Calculated properties

PET-MAD-S 1.6 (machine-learned potential) gives Hf2NbAg (space group P4/mmm) a bulk modulus K of 112 GPa. MS-PBEl predicts that PdAuNiSn2 (space group P3m1) (+1% biaxial strain in the (10-10) plane) has a N(E) within ~0.2 eV of E_F of 0.393 states/eV per atom. LAK gives Cs4PI (space group R-3m) (remark: doubtful: it includes the strain energy of another functional's geometry) a heat of formation of -0.81 eV atom⁻¹. DFT (LDA) predicts that ScZr2HgN (space group P4/mmm) has a V/N of 16.9 A^3/atom.